First-principles data

rev-vdW-DF2//r²SCAN+rVV10 gives bis(ethylcyclopentadienyl)ruthenium adsorbed on a full inhibitor layer of pivalic acid (bound by tBuCOOH + OH* → C5H9O2* + H2O; 2.8 per nm²), less one molecule per cell, on amorphous SiO2 with 4.1 OH per nm² (1.45 nm² cell) (remark: not checked against measurements; one patch of a glass that a learned potential made; the slab has a lower form) a molecular adsorption energy (negative if bound) of -0.90 eV.

r²SCAN+rVV10 predicts that (cyclopentadienyl)tris(dimethylamido)hafnium adsorbed on a full inhibitor layer of thiophene (bound by thiophene → C4H4S*; 2.7 per nm²), less one molecule per cell, on bare W(110) (1.48 nm² cell) (remark: not checked against measurements) has a molecular adsorption energy (negative if bound) of -1.09 eV.

optB88-vdW//r²SCAN+rVV10 gives tetrakis(dimethylamido)zirconium adsorbed on amorphous Si3N4 with 4.3 NH2 and 4.3 NH per nm² (1.16 nm² cell) (remark: not checked against measurements; one patch of a glass that a learned potential made; the slab has a lower form) a molecular adsorption energy (negative if bound) of -1.33 eV.

rev-vdW-DF2//r²SCAN+rVV10 predicts that MoO2Cl2 adsorbed on a full inhibitor layer of bis(dimethylamino)dimethylsilane (bound by SiMe2(NMe2)2 → SiC6H17N2* + ½ H2; 1.9 per nm²) on bare Ru(0001) (1.57 nm² cell) (remark: not checked against measurements; it binds more strongly between the inhibitors; the adsorbed precursor is ionized, so this holds only at about one per cell) has a molecular adsorption energy (negative if bound) of -0.83 eV.